bare NiAl (110) substrate, surface Ni atom (bonded to 6 Al and 4 Ni, and to W of the adsorbate; 0.2 Å below the adsorbate-free surface's top heavy atom) beside intact adsorbed WOCl4, θ = 1.08 nm⁻² by r2SCAN ΔSCF on r2SCAN+rVV10 geometries (remark: its lab check passed, but had no case like this; partly dissociated, with a bond stretched by over 18%) -> core-level Ni 2p3/2 binding energy (from the Fermi level, calibrated to one measured line) 853.07 eV, core-level Ni 2p3/2 binding-energy shift (relative to the substrate's own line) 0.19 eV, initial-state part of the Ni 2p3/2 shift (relative to the substrate's own line) 0.25 eV, final-state (screening) part of the Ni 2p3/2 shift (relative to the substrate's own line) -0.06 eV